We ran DFT (r2SCAN) on V₆IrNi [Pm-3] and found that its electrical resistivity at 300 K is 66 uOhm cm.
We ran DFT (PBEsol) on TaPt₂ [Cmcm] and found that its electrical resistivity at 300 K is 22 uOhm cm.
We ran DFT (r2SCAN) on Mo3C2 [R-3c] (remark: doubtful) and found that its electrical resistivity at 300 K is 99 uOhm cm. As measured, Mo3C2 (phase not stated) has a resistivity of 49 μΩ cm (298 K).
We ran DFT (PBEsol) on In₃Se [R-3m] and found that its electrical resistivity at 300 K is 28 uOhm cm.
We ran DFT (PBEsol) on Nb₄TiMo [P-3m1] and found that its electrical resistivity at 300 K is 31 uOhm cm.
We ran DFT (r2SCAN) on Ti₂NbMoN₄ [P-6m2] and found that its electrical resistivity at 300 K is 74 uOhm cm.
When Ti₃Al₅ [Cmmm] is calculated with DFT (PBEsol), the electrical resistivity at 300 K is 24 uOhm cm.
We ran DFT (PBEsol) on Y2PtAu [Amm2] and found that its electrical resistivity at 300 K is 19 uOhm cm.
When RuNi₂Cu [P-6m2] (-2.25% [1-100] uniaxial strain, lateral dimensions fixed) is calculated with DFT (r2SCAN), the electrical resistivity at 300 K is 9 uOhm cm.
We ran DFT (PBEsol) on Ru₂Ni [I4/mmm] and found that its electrical resistivity at 300 K is 11 uOhm cm.
We ran DFT (r2SCAN) on NiSi2 [Fm-3m] (+3.6% biaxial strain in the (111) plane, other dimensions held) and found that its electrical resistivity at 300 K is 12 uOhm cm. When unstrained NiSi2 (Fm-3m) is measured, the resistivity is 50 μΩ cm.
We ran DFT (r2SCAN) on LaZnGa [Imm2] (remark: doubtful) and found that its electrical resistivity at 300 K is 91 uOhm cm.